Computed values

Formula, Space group, System, Functional, Remark, Result
La2AsPO8, I-4, -, HSEsol, -, computed direct band gap 6.465 eV
He (helium), No. 229, -, GW (G0W0 from PBEsol), -, computed direct band gap 27.83 eV
C6H8N2, No. 14, at 6 gigapascals, evGW0@r2SCAN, -, computed direct band gap 5.057 eV
C2H5O3Re, P21/c, at 6 GPa, B1WC, -, computed direct band gap 4.603 eV
Cu4Mg2SiGeS6Se2, No. 8, at 20 gigapascals, DSH, -, computed direct band gap 2.153 eV
GaAlHgSe2Te2, No. 5, -, DFT-PBEsol, -, computed direct band gap 0.965 eV
strontium calcium zinc sulfide (SrCaZnS3), No. 63, lattice parameters set to BaCaZnS3 values, DFT-PBEsol, -, computed direct band gap 2.277 eV
La6BiSbS6, Cm, -, DFT-PBEsol, -, computed direct band gap 0.964 eV
AlGaCaSe3Te, No. 1, -, DFT-HSE06, -, computed direct band gap 3.098 eV; reciprocal of the direction-averaged inverse hole effective mass 0.887 m_e
ordered In0.25Ga0.75P, No. 156, "biaxial ε∥ = -1%, (10-10) plane", HSEsol, -, computed direct band gap 1.563 eV
lead tin sulfide (PbSnS2), No. 38, "+1% equibiaxial strain in (001), other strain components zero", LDA (VWN), -, computed direct band gap 0.771 eV
Rb2AgLaCl6, Fm-3m, +1.5% biaxial strain in the (110) plane, HSE06@PBE, -, computed direct band gap 5.504 eV
ScAgO2, P63/mmc, on the lattice of LuAgO2, Hartree-Fock, -, computed direct band gap 11.76 eV
C6H16ClIN2Zn, No. 15, at 2 gigapascals, DFT (LDA), -, computed direct band gap 4.590 eV
hexachlorobenzene (C6Cl6), -, "biaxial ε∥ = -0.5%, (100) plane", HSE06+D3, -, "computed direct band gap 4.641 eV; ΔE vs. the undeformed cell 0.100 meV/atom; average in-plane normal stress (+ tensile, − compressive) -0.040 GPa"
GaAlLi2K4P4, No. 23, -, GLLB-SC, -, computed direct band gap 3.455 eV
FeN3O3Br, No. 186, -, HISS, -, computed direct band gap 2.902 eV
YCaPTe, No. 160, lattice parameters set to CaLaPTe values, DFT-HSE06, -, computed direct band gap 2.437 eV
HfGeO4, Cmmm, -, HSE06@PBE, -, computed direct band gap 3.440 eV
LuHI2, P63/mmc, +1.6% uniaxial strain along [11-20], HSE06+D3, -, computed direct band gap 4.052 eV; ΔE vs. the undeformed cell 1.475 meV/atom
Al3In3As4P2, No. 8, at 1.5 gigapascals, evGW@r2SCAN, -, computed direct band gap 1.959 eV
Ti2Pb3O5F4, No. 139, at 16 gigapascals, DFT-HSE06, -, computed direct band gap 2.910 eV
C10H8N2O2S, No. 2, -, HSE06+D3(BJ), -, computed direct band gap 3.644 eV; reciprocal of the direction-averaged inverse hole effective mass 2.153 m_e
CTe2 (carbon ditelluride), No. 60, -, MS2, -, computed direct band gap 1.160 eV
cubic Na3SbSe4, I-43m, -, GW (G0W0 from PBE), -, computed direct band gap 2.037 eV
ordered Mg0.25Zn0.75Se, No. 215, -, evGW@r2SCAN, -, computed direct band gap 3.168 eV
lanthanum tin lead oxide (La4SnPbO10), No. 10, +3% [010] uniaxial strain, DFT-HSE06, -, computed direct band gap 2.652 eV; reciprocal of the direction-averaged inverse hole effective mass 1.779 m_e; ΔE vs. the undeformed cell 8.822 meV/atom; uniaxial stress σ (positive in tension) 6.787 GPa
stannite-type silver zinc tin sulfide, -, at 3 gigapascals, DFT-HSE06, -, computed direct band gap 1.507 eV
Mg2C3 (magnesium sesquicarbide), No. 58, "biaxial ε∥ = +1%, (001) plane", DFT-PBEsol, -, computed direct band gap 2.464 eV
calcium hafnium selenide (Ca2HfSe4), No. 139, -, DFT-HSE06, -, computed direct band gap 1.007 eV
Zr3Br2Cl4, No. 156, -, HSE06+D3, -, computed direct band gap 1.980 eV
YbBr2 (ytterbium(II) bromide), No. 164, -, DD-RSH-CAM, 4f levels left out, computed direct band gap 6.887 eV